According to a collision-limit estimate on CCSD(T)//PBE0-D3(BJ), the gas-phase reaction Co(acac)(C4H6) → Co(acac) + butadiene (C4H6: butadiene, acac: acetylacetonato) (remark: not checked against measurements; a ground state's spin is unsure; a large T1 diagnostic; the program warned about an electronic state) has a log₁₀ of the upper-bound high-pressure-limit rate coefficient in s⁻¹ at 200 °C of -4.9, a log₁₀ of the upper-bound high-pressure-limit rate coefficient in s⁻¹ at 300 °C of -0.7 and a log₁₀ of the upper-bound high-pressure-limit rate coefficient in s⁻¹ at 400 °C of 2.3.

At the level of a collision-limit estimate on CCSD(T)//PBE0-D3(BJ), the gas-phase reaction Rh(C5Me5)(CO)2 → Rh(CO)2 + C5Me5 (remark: not checked against measurements) shows a log₁₀ of the upper-bound high-pressure-limit rate coefficient in s⁻¹ at 200 °C of -22.9, a log₁₀ of the upper-bound high-pressure-limit rate coefficient in s⁻¹ at 300 °C of -15.3 and a log₁₀ of the upper-bound high-pressure-limit rate coefficient in s⁻¹ at 400 °C of -10.1.

According to a collision-limit estimate on ωB97M(2)//PBE0-D3(BJ), the gas-phase reaction LaCp2(OH) → LaCp2 + OH (remark: not checked against measurements) has a log₁₀ of the upper-bound high-pressure-limit rate coefficient in s⁻¹ at 200 °C of -39.6, a log₁₀ of the upper-bound high-pressure-limit rate coefficient in s⁻¹ at 300 °C of -29.6 and a log₁₀ of the upper-bound high-pressure-limit rate coefficient in s⁻¹ at 400 °C of -22.6.

At the level of a collision-limit estimate on r²SCAN-D4//PBE0-D3(BJ), the gas-phase reaction Ru(iPr-amd)2(CO)2 → Ru(iPr-amd)(CO)2 + iPr-amd (iPr-amd: N,N'-diisopropylacetamidinato) (remark: not checked against measurements) shows a log₁₀ of the upper-bound high-pressure-limit rate coefficient in s⁻¹ at 400 °C of -0.6.

According to a collision-limit estimate on PBE0-D3(BJ), the gas-phase reaction AlMeCl2(NHMe2) → AlMeCl2 + HNMe2 (remark: not checked against measurements) has a log₁₀ of the upper-bound high-pressure-limit rate coefficient in s⁻¹ at 200 °C of 2.1, a log₁₀ of the upper-bound high-pressure-limit rate coefficient in s⁻¹ at 300 °C of 5.0 and a log₁₀ of the upper-bound high-pressure-limit rate coefficient in s⁻¹ at 400 °C of 7.1.

At the level of a collision-limit estimate on ωB97M-V//PBE0-D3(BJ), the gas-phase reaction HfCl3(OPh) → HfCl3 + OPh (remark: not checked against measurements) shows a log₁₀ of the upper-bound high-pressure-limit rate coefficient in s⁻¹ at 200 °C of -29.2, a log₁₀ of the upper-bound high-pressure-limit rate coefficient in s⁻¹ at 300 °C of -20.8 and a log₁₀ of the upper-bound high-pressure-limit rate coefficient in s⁻¹ at 400 °C of -14.9.

At the level of a collision-limit estimate on CCSD(T)//PBE0-D3(BJ), the gas-phase reaction PtF5 → PtF4 + F (remark: not checked against measurements; spin-orbit coupling is treated only roughly; the program warned about an electronic state) shows a log₁₀ of the upper-bound high-pressure-limit rate coefficient in s⁻¹ at 200 °C of 2.8, a log₁₀ of the upper-bound high-pressure-limit rate coefficient in s⁻¹ at 300 °C of 5.2 and a log₁₀ of the upper-bound high-pressure-limit rate coefficient in s⁻¹ at 400 °C of 6.9.